{"formula": "wurtzite ZnO", "sg": "P63mc", "case": "S on O's site next to a vacancy of Zn, charge -1, spin 1/2, about Cs symmetry, nucleus: Zn with 4 O at 1.90 to 2.03 Å, 4.14 Å from the atom with the most spin, mean of 2 alike", "xc": "HSE06", "remark": "this charge is never the stable one; the isotropic part lacks core polarization", "isotropic ⁶⁷Zn hyperfine coupling a [MHz]": -3.91, "axial ⁶⁷Zn hyperfine coupling b (A∥ = a + 2b) [MHz]": -0.32}